Simulation summary

With r2SCAN, we obtain for tetragonal ZrTa₂Mn₃ in #123 an interband ε2 (0.5 eV) of 42, an interband ε2 (0.75 eV) of 21, an interband ε2 (1 eV) of 13, an interband ε2 (1.25 eV) of 14, an interband ε2 (1.5 eV) of 20 and an interband ε2 (2 eV) of 31.
With r2SCAN, we obtain for orthorhombic EuSn in #63 an interband ε2 (3 eV) of 14 and an interband ε2 (5 eV) of 7.0.
Calculations on orthorhombic ordered Sr₀.₅Ca₀.₅Sn in #26 with r2SCAN yield an interband ε2 (3 eV) of 16 and an interband ε2 (5 eV) of 5.5.
Calculations on cubic V₆PtAu in #200 with r2SCAN yield an interband ε2 (0.5 eV) of 92, an interband ε2 (0.75 eV) of 61, an interband ε2 (1 eV) of 51, an interband ε2 (1.25 eV) of 47, an interband ε2 (1.5 eV) of 48 and an interband ε2 (2 eV) of 35.
Calculations on Ta2Nb3Mo in Cmmm with r2SCAN yield an interband ε2 (0.5 eV) of 73, an interband ε2 (0.75 eV) of 28, an interband ε2 (1 eV) of 16, an interband ε2 (1.25 eV) of 14, an interband ε2 (1.5 eV) of 16 and an interband ε2 (2 eV) of 20.
With r2SCAN, we obtain for BaIn5 in Cmmm an interband ε2 (3 eV) of 11 and an interband ε2 (5 eV) of 2.9.
Calculations on monoclinic CoPt₃Bi₈ in #10 with r2SCAN+rVV10 yield an interband ε2 (0.5 eV) of 41, an interband ε2 (0.75 eV) of 41, an interband ε2 (1 eV) of 36, an interband ε2 (1.25 eV) of 35, an interband ε2 (1.5 eV) of 35 and an interband ε2 (2 eV) of 32.
Calculations on tetragonal YTiNi in #129 with r2SCAN yield an interband ε2 (3 eV) of 17 and an interband ε2 (5 eV) of 8.4.
Calculations on orthorhombic Y₄GaSiN in #63 with r2SCAN yield an interband ε2 (0.5 eV) of 24, an interband ε2 (0.75 eV) of 27, an interband ε2 (1 eV) of 27, an interband ε2 (1.25 eV) of 22, an interband ε2 (1.5 eV) of 22 and an interband ε2 (2 eV) of 14.
Calculations on orthorhombic NiPdPtAl in #47 with r2SCAN yield an interband ε2 (3 eV) of 12 and an interband ε2 (5 eV) of 5.9.
With r2SCAN, we obtain for tetragonal ordered SrRh₂Sn₀.₅Ge₁.₅ in #115 an interband ε2 (0.5 eV) of 84, an interband ε2 (0.75 eV) of 49, an interband ε2 (1 eV) of 34, an interband ε2 (1.25 eV) of 35, an interband ε2 (1.5 eV) of 22 and an interband ε2 (2 eV) of 11.
Calculations on tetragonal MgFe₄Rh₅ in #123 with r2SCAN yield an interband ε2 (0.5 eV) of 34, an interband ε2 (0.75 eV) of 21, an interband ε2 (1 eV) of 20, an interband ε2 (1.25 eV) of 25, an interband ε2 (1.5 eV) of 29 and an interband ε2 (2 eV) of 29.
With r2SCAN, we obtain for tetragonal LiSi in #88 an interband ε2 (3 eV) of 17 and an interband ε2 (5 eV) of 10.
With r2SCAN, we obtain for orthorhombic CaAg₅Zn₇ in #44 an interband ε2 (0.5 eV) of 197, an interband ε2 (0.75 eV) of 86, an interband ε2 (1 eV) of 44, an interband ε2 (1.25 eV) of 26, an interband ε2 (1.5 eV) of 16 and an interband ε2 (2 eV) of 7.6.
Calculations on orthorhombic Ni₆GaAl₅ in #65 with r2SCAN yield an interband ε2 (0.5 eV) of 6.8, an interband ε2 (0.75 eV) of 2.2, an interband ε2 (1 eV) of 1.6, an interband ε2 (1.25 eV) of 3.4, an interband ε2 (1.5 eV) of 3.9 and an interband ε2 (2 eV) of 6.0.
With r2SCAN, we obtain for tetragonal Th₂Au in #140 an interband ε2 (0.5 eV) of 160, an interband ε2 (0.75 eV) of 81, an interband ε2 (1 eV) of 66, an interband ε2 (1.25 eV) of 51, an interband ε2 (1.5 eV) of 38 and an interband ε2 (2 eV) of 25.